{"compound": "isolated neutral Ni–Sn atom pair", "system": "lowest state identified, atoms colliding head-on, vs. initial relative kinetic energy", "method": "scalar-relativistic ωB97M-V", "remark": "not checked against measurements", "minimum internuclear distance at a collision energy of 1 eV [Å]": 1.857, "minimum internuclear distance at a collision energy of 3 eV [Å]": 1.753, "minimum internuclear distance at a collision energy of 10 eV [Å]": 1.574, "minimum internuclear distance at a collision energy of 30 eV [Å]": 1.355, "minimum internuclear distance at a collision energy of 100 eV [Å]": 1.097, "minimum internuclear distance at a collision energy of 300 eV [Å]": 0.859}